First-principles data

Task: estimate the r²SCAN+U result for K₂NiO₃ (C2/c, #15).
Answer: ΔHf -1.20 eV per atom

Task: estimate the r²SCAN+rVV10 result for Na₃Al₂Sn₂Sb (Cmcm, #63).
Answer: ΔHf -0.28 eV per atom

Q: What does DFT (PBE) give for Hf2TiO6 (C2/c)?
A: The ΔHf is -3.26 eV per atom.

Q: What does DFT (PBE) give for Np2Pt2In (P4/mbm)?
A: The ΔHf is -0.51 eV per atom.

Q: What does DFT (r2SCAN) give for Th₃PaN (Pm3̄m, #221)?
A: The ΔHf is -0.57 eV per atom.

Q: What does rev-vdW-DF2 give for ErHCl (R-3m)?
A: The ΔHf is -1.53 eV per atom.

Task: estimate the DFT (r2SCAN) result for CsLaSe2 (R-3m).
Answer: ΔHf -2.09 eV per atom

Task: estimate the r²SCAN+rVV10 result for K₂BaSrAs₂ (P2₁/m, #11).
Answer: ΔHf -1.00 eV per atom

Task: estimate the DFT (r2SCAN) result for Sr₅PdCd₂ (Fmmm, #69).
Answer: ΔHf -0.35 eV per atom

Task: estimate the DFT (r2SCAN) result for Ni₂MnIrO₆ (R3, #146).
Answer: ΔHf -1.31 eV per atom

Q: What does DFT (PBE) give for LiScSi (F4̄3m, #216)?
A: The ΔHf is -0.39 eV per atom.

Task: estimate the DFT (r2SCAN) result for NaInSnS₄ (P4₁22, #91).
Answer: ΔHf -0.81 eV per atom